| formula | symmetry | case | theory | remark | substitution energy E_sub [eV] |
|---|---|---|---|---|---|
| CuPN2 | I-42d | Be substituting for Cu, 1 in 8 | hybrid DFT (HSE06) | doubtful: it includes the strain energy of another functional's geometry | 1.45 |
| Tl2Sn2S3 | C2/c, monoclinic | Ga substitutional on Sn (GaSn), 1 in every 8 substituted | DFT (r2SCAN) | - | 0.92 |
| ZrNi4P2 | P42/mnm, tetragonal | W substitutional on Zr (WZr), 1 in every 4 substituted | r2SCAN+SOC | - | 3.58 |
| Cr3Mn3Te8 | R-3m, rhombohedral | P substitutional on Te (PTe) (next to 3 Cr and 1 Mn), 1 in every 16 substituted | DFT (r2SCAN) | - | 0.85 |
| GdBiO4 | C2/c, monoclinic | Sn substitutional on Bi (SnBi), 1 in every 4 substituted | PET-OMat-S (machine-learned potential) | - | -1.12 |
| GeSi7 | P1, triclinic | Al substitutional on Si (AlSi) (site 6 of 14), 1 in every 28 substituted | vdW-DF3-opt1 | doubtful: it includes the strain energy of another functional's geometry | 0.58 |
| Hf3Ge2 | P4/mbm, tetragonal | Au substitutional on Hf (AuHf) (6-fold site), 1 in every 18 substituted | DFT (PBEsol) | - | 2.40 |
| MgAgZn | P-6m2, hexagonal | Li substitutional on Zn (LiZn), 1 in every 12 substituted | DFT (r2SCAN) | - | -0.13 |
| Ti2Ag | I4/mmm, tetragonal | W substitutional on Ag (WAg), 1 in every 9 substituted | hybrid DFT (HSE06) | - | 1.22 |
| BaPdAg | P-6m2 | Pt substituting for Ag, 1 in 12 | DFT (r2SCAN) | doubtful | -0.80 |
| Mg6LaIn2 | P4/mmm, tetragonal | Cd substitutional on In (CdIn), 1 in every 8 substituted | hybrid DFT (HSE06) | doubtful: it includes the strain energy of another functional's geometry | 0.27 |
| Ta2W3Mo4 | P-3m1, trigonal | Fe substitutional on Mo (FeMo) (next to 1 Mo, 3 Ta and 4 W), 1 in every 16 substituted | PET-OMat-S (machine-learned potential) | - | 0.92 |
| Ga2Se2Te | I41md, tetragonal | In substitutional on Ga (InGa), 1 in every 12 substituted | DFT (PBEsol) | - | 0.19 |
| TiSn4S2Se8 | P3m1, trigonal | As substitutional on S (AsS) (site 2 of 2), 1 in every 6 substituted | rVV10 | - | 1.48 |
| In2Ga3P2Sb3 | Cm, monoclinic | Sn substitutional on In (SnIn) (next to 2 P and 2 Sb), 1 in every 6 substituted | DFT (r2SCAN) | doubtful | 0.97 |
| Pt3Bi4Te2 | P31m, trigonal | Br substitutional on Te (BrTe), 1 in every 6 substituted | DFT (r2SCAN) | - | 0.10 |
| cubic zinc nitride | - | S substitutional on N (SN) (site 2 of 2), 1 in every 16 substituted | optB88-vdW | doubtful: it includes the strain energy of another functional's geometry | 0.12 |
| Ga4Al2P3Sb3 | P3m1, trigonal | Ge substitutional on Ga (GeGa) (site 2 of 4), 1 in every 12 substituted | vdW-DF3-opt2 | doubtful: it includes the strain energy of another functional's geometry | 0.87 |
| Ni5GeSi | P4/mmm, tetragonal | In substitutional on Ge (InGe), 1 in every 4 substituted | DFT (r2SCAN) | - | 0.89 |
| pyrite-type cadmium peroxide | - | F substitutional on O (FO), 1 in every 16 substituted | SevenNet-0 (machine-learned potential) | - | -2.05 |
| CaAsSe3 | P1, triclinic | C substitutional on As (CAs) (site 1 of 2), 1 in every 6 substituted | vdW-DF2 | doubtful: it includes the strain energy of another functional's geometry | 2.74 |
| HgZn3Se2Te2 | P3m1, trigonal | P substitutional on Se (PSe) (next to 4 Zn), 1 in every 8 substituted | DFT (PBEsol) | - | 1.10 |
| Sr4BiTe3 | Pm-3m, cubic | S substitutional on Te (STe), 1 in every 12 substituted | PET-MAD-S 1.6 (machine-learned potential) | - | -0.45 |
| Ta2MoAlN2 | P21/m, monoclinic | W substitutional on Ta (WTa) (site 1 of 2), 1 in every 8 substituted | DFT (r2SCAN) | - | 2.09 |